gaseous MoCpCl(CO) (name: carbonylchloro(cyclopentadienyl)molybdenum) was studied in B2GP-PLYP-D3(BJ)//ωB97X-D3(BJ) (remark: the singlet is spin-contaminated, so the true gap is probably about twice this), where its singlet–triplet splitting ΔEST (singlet minus triplet, no ZPE) equals 0.18 eV.

gaseous MoCpMe2⁻ (triplet, anion of: (cyclopentadienyl)dimethylmolybdenum) was studied in ωB97M-V//ωB97X-D3(BJ) (remark: the singlet is spin-contaminated, so the true gap may differ much; a ground state's spin is unsure), where its singlet–triplet splitting ΔEST (singlet minus triplet, no ZPE) equals 0.20 eV.

gaseous MoO(acac)⁺ (triplet, cation of: (acetylacetonato)oxomolybdenum) was studied in B2GP-PLYP-D3(BJ)//ωB97X-D3(BJ) (remark: the singlet is spin-contaminated, so the true gap may differ much), where its singlet–triplet splitting ΔEST (singlet minus triplet, no ZPE) equals 0.26 eV.

Within B2GP-PLYP-D3(BJ)//ωB97X-D3(BJ), gaseous Fe(CO)4 (name: tetracarbonyliron) (remark: a ground state's spin is unsure; spin-contaminated) is found to have a singlet–triplet splitting ΔEST (singlet minus triplet, no ZPE) of -1.11 eV.

gaseous WCp(CO)⁺ (triplet, cation of: carbonyl(cyclopentadienyl)tungsten) was studied in PBE0-D3(BJ)//ωB97X-D3(BJ) (remark: the singlet is spin-contaminated, so the true gap is probably about twice this), where its singlet–triplet splitting ΔEST (singlet minus triplet, no ZPE) equals 0.34 eV.

gaseous IrClBr⁻ (triplet, anion of: bromochloroiridium) was studied in ωB97M-V//ωB97X-D3(BJ) (remark: the singlet is spin-contaminated, so the true gap is probably about twice this), where its singlet–triplet splitting ΔEST (singlet minus triplet, no ZPE) equals 0.40 eV.

Within PBE0-D3(BJ)//ωB97X-D3(BJ), gaseous IrFCl2 (name: dichlorofluoroiridium) (remark: the singlet is spin-contaminated, so the true gap is probably about twice this) is found to have a singlet–triplet splitting ΔEST (singlet minus triplet, no ZPE) of 0.29 eV.

Within B2GP-PLYP-D3(BJ)//ωB97X-D3(BJ), gaseous RhF3 (name: rhodium trifluoride) (remark: the singlet is spin-contaminated, so the true gap is probably about twice this) is found to have a singlet–triplet splitting ΔEST (singlet minus triplet, no ZPE) of 0.40 eV.